First-principles data

O on Se's site in free-standing monolayer 1T-SnSe2 | rev-vdW-DF2 | preferred charge state when the Fermi level lies at the middle of the band gap: 0.00 e
triclinic ordered Hf0.5Zr0.5O2 [P-1], N_{i}, an ordered alloy | HSE06 (remark: a lower state may be missing; the host's gap may be too narrow; this method missed its lab check) | transition level ε(2+/3+) measured from the VBM: 1.08 eV | transition level ε(2+/3+) measured down from the CBM: 4.37 eV | transition level ε(1+/2+) measured from the VBM: 2.03 eV | transition level ε(1+/2+) measured down from the CBM: 3.42 eV | transition level ε(1−/1+) measured from the VBM: 2.56 eV | transition level ε(1−/1+) measured down from the CBM: 2.88 eV
In-Ga-Zn oxide (amorphous, 3:1:1 metal atomic ratio), O atom (neighbours In at 2.07 Å (which has 5 O), In at 2.10 Å (5 O), In at 2.24 Å (6 O), In at 2.33 Å (6 O)), defect-free, quenched sample 1, 1 eV broadening, energy scale calibrated to ZnO's measured peak | r2SCAN with a full core hole (remark: such values missed their lab check; a learned potential made the glass) | rising-edge energy at 0.25 Mb in the O K-edge absorption spectrum: 531.61 eV | intensity-weighted mean energy of the O K-edge absorption (528–548 eV): 538.41 eV | energy of the 1st of 2 peaks in the oxygen K-edge X-ray absorption spectrum: 533.5 eV | energy position of oxygen K-edge XANES peak 2 of 2: 538.1 eV
In-Ga-Zn oxide (amorphous, 1:1:4 metal atomic ratio), O atom (bonded to 1 In and 3 Zn at 1.91 to 2.17 Å), defect-free, quenched sample 2 | r2SCAN (remark: such values missed their lab check; a learned potential made the glass) | ¹⁷O C_Q: -1.35 MHz | EFG tensor asymmetry: 0.78